Computed values

full-Heusler Fe2MnSi by MS-B86bl -> mean density of states in a window of roughly ±0.4 eV centred on EF 0.720 states/eV per atom, spin polarization P close to the Fermi level 97.65 %, maximum local spin moment 2.591 μ_B
Sc5Sn3 (P63/mcm), Ge substituting for Sn, 8.33% Ge by HSE06 -> mean density of states in a window of roughly ±0.4 eV centred on EF 0.473 states/eV per atom
GaZn2Ir4Ti (P4/mmm, tetragonal), Nb_Ti, 1 in 4 by SOGGA -> mean density of states in a window of roughly ±0.4 eV centred on EF 0.183 states/eV per atom
Ti3Nb3Pt2 (R32) by SOGGA -> mean density of states in a window of roughly ±0.4 eV centred on EF 0.739 states/eV per atom
SnAu4Ca3 (R-3m, rhombohedral) by PBEsol -> mean density of states in a window of roughly ±0.4 eV centred on EF 0.397 states/eV per atom
WTaS4 (R3m, rhombohedral), As_S (site 4 of 4), 1 in 16 by LDA -> mean density of states in a window of roughly ±0.4 eV centred on EF 0.364 states/eV per atom
AlCu4CoRu2 (R3m, rhombohedral), Zn_Al, 1 in 4 by r2SCAN+rVV10 -> mean density of states in a window of roughly ±0.4 eV centred on EF 0.570 states/eV per atom, spin polarization P close to the Fermi level -8.85 %, net spin magnetic moment per cell 13.45 μ_B, maximum local spin moment 2.104 μ_B
Al2RhRu3Ti2 (Pmm2, orthorhombic), Fe_Ru (next to 2 Al, 2 Rh, 4 Ru and 6 Ti), 1 in 12 by HSE06 -> mean density of states in a window of roughly ±0.4 eV centred on EF 0.251 states/eV per atom
PdTeI (P4_2/mmc, tetragonal) by HSE12 (remark: doubtful) -> mean density of states in a window of roughly ±0.4 eV centred on EF 0.186 states/eV per atom
ZnPt8Sr3 (Cm, monoclinic), neutral V_Pt (site 1 of 4), 36-atom cell by HSE06 -> mean density of states in a window of roughly ±0.4 eV centred on EF 0.365 states/eV per atom
Al6CoSi2 (P-62m, hexagonal), Ge_Si, 25% Ge by r2SCAN -> mean density of states in a window of roughly ±0.4 eV centred on EF 0.231 states/eV per atom
Ba3Au2Ge4 (C2/m), neutral Ge-on-Au antisite, 27-atom cell by PBEsol -> mean density of states in a window of roughly ±0.4 eV centred on EF 0.475 states/eV per atom